Sn4Si3Ge5 [Cm] was studied in PET-MAD-S 1.6 (machine-learned potential), where its speed of sound (longitudinal, polycrystalline) equals 4.513 km s⁻¹, its transverse wave speed cT in a polycrystalline solid equals 2.534 km s⁻¹ and its Debye temperature from elastic constants equals 283.4 K.
NbMoS2Se2 [Pm] was studied in SCAN (remark: doubtful: it includes the strain energy of another functional's geometry), where its E_form equals -0.91 eV per atom.
Experiment gives undoped Al2S3 (wurtzite) a band gap of 4.1 eV (298 K). Within GGA-PBEsol, the neutral Al vacancy (V_Al) (site 2 of 2) in aluminum sulfide [Cc] (30-site supercell) is found to have a calculated width of the largest electronic gap close to EF of 2.419 eV and a calculated energy separation between the highest filled and lowest empty states of 0.000 eV.
the TaAl(11-20) surface [P-6m2] (film thickness 4.4 Å) was studied in r²SCAN (remark: doubtful: it includes the strain energy of another functional's geometry), where its surface energy γ equals 2.06 J m-2.
Within GGA-PBEsol, the Na3Cl2Br(110) surface [I4/mmm] (film thickness 5.7 Å) is found to have an IP of 6.70 eV.
the Co2AlSi2(10-10) surface [P-3m1] (film thickness 10.2 Å) was studied in GGA-PBEsol (remark: doubtful: it includes the strain energy of another functional's geometry), where its surface energy γ equals 2.54 J m-2.
Within PET-MAD-S 1.6+D3(BJ) (machine-learned potential), AuAlSe2 [Pmn21] (remark: doubtful: it relaxed to a cell whose proportions differ from the given one's by over 8%) is found to have an average volume per atom of 24.0 Å3/atom.
The (100) surface of WIrO4 [Cmmm] (13.1 Å film) was studied in GGA-PBE, where its electronic density of states near the Fermi level (within about 0.2 eV) equals 0.478 states/eV per atom.